First-principles data

WSiC<sub>2</sub> [P3m1], (11-20)-oriented surface, 7.8 Å thin film / PBE / electronic density of states near the Fermi level (within about 0.2 eV): 0.380 states/eV per atom
tungsten digermanide [I4/mmm] / PBE / electronic density of states near the Fermi level (within about 0.4 eV): 0.287 states/eV per atom